[r²SCAN+rVV10] SnWO4 (010)/monoclinic HfZrO4 (102) [ferroelectric hafnia (210)] junction, fit 2: work of interfacial separation = 0.860 J m⁻², d_min (film–substrate) = 2.09 Å, interface dipole (ID) = -0.277 eV
[r²SCAN+rVV10] PtGe2 (010)/NiO (100) junction (remark: this method failed a lab check: work of separation): work of interfacial separation = 1.37 J m⁻²
[r²SCAN+rVV10] Fm-3m Ni(100) on Pnma MoO3(100) (remark: this method failed a lab check: work of separation): work of interfacial separation = 1.53 J m⁻²
[r²SCAN+rVV10] HfO2 (010) [Pbca]/GeSb2Te4 (0001) junction: work of interfacial separation = 0.405 J m⁻², d_min (film–substrate) = 2.91 Å, interface dipole (ID) = 0.648 eV
[r²SCAN+rVV10] C2/m SrBi2O4(100) on P42/mnm GeO2(110), fit 2: work of interfacial separation = 0.742 J m⁻², d_min (film–substrate) = 1.79 Å, interface dipole (ID) = -2.88 eV
[r²SCAN+rVV10] InBO3 (10-11)/rhombohedral Al2O3 (01-12) junction: work of interfacial separation = 1.50 J m⁻², d_min (film–substrate) = 1.91 Å, interface dipole (ID) = -0.161 eV
[r²SCAN+rVV10] PtSi (100)/NbGa3 (001) junction: work of interfacial separation = 2.92 J m⁻², d_min (film–substrate) = 2.46 Å, contact potential = 0.569 eV
[r²SCAN+rVV10] HfO2 (011) [Pbca]/CaPdF6 (01-12) junction: work of interfacial separation = 0.990 J m⁻², d_min (film–substrate) = 2.15 Å, interface dipole (ID) = -0.675 eV
[r²SCAN+rVV10] VB2 (10-11)/Ti3O (10-11) junction: work of interfacial separation = 3.96 J m⁻², d_min (film–substrate) = 2.11 Å, contact potential = 1.22 eV
[r²SCAN+rVV10] BaSiO3 (001)/SnO2 (101) junction: work of interfacial separation = 1.58 J m⁻², d_min (film–substrate) = 2.09 Å, interface dipole (ID) = -2.83 eV
[r²SCAN+rVV10] Fd-3m Ge(110) on Pm-3m SrTiO3(100), fit 3: work of interfacial separation = 0.753 J m⁻², d_min (film–substrate) = 1.94 Å, interface dipole (ID) = 0.433 eV
[r²SCAN+rVV10] LiTl (111)/Ir (111) junction: work of interfacial separation = 2.88 J m⁻², d_min (film–substrate) = 2.54 Å, contact potential = -2.41 eV